Within r2SCAN+rVV10, La4N2Br (R-3m) is found to have a volume of 24 Å³/atom.

Sc2MgSi2 (P4/mbm) was studied in r²SCAN, where its volume equals 19 Å³/atom.

Sc4B3C4 (Cmmm) was studied in r²SCAN, where its volume equals 11 Å³/atom.

Within r²SCAN, Nb5Fe6Al (Immm) is found to have a volume of 14 Å³/atom.

Within r²SCAN, PtCu15Zn4 (P4/mmm) is found to have a volume of 12 Å³/atom.

Ti4IrS8 (C2/m) was studied in r²SCAN, where its volume equals 18 Å³/atom.

Within r²SCAN, inverse Heusler Fe2RhSi is found to have a volume of 12 Å³/atom.

Within r²SCAN, CsNa2LiF4 (Cmcm) is found to have a volume of 15 Å³/atom.